Be3N2 (space group P63/mmc) / BLYP (remark: doubtful: it includes the strain energy of another functional's geometry) / formation energy per atom: -1.19 eV/atom [experiment: formation enthalpy -571.1 kJ/mol (hexagonal, 298.15 K)]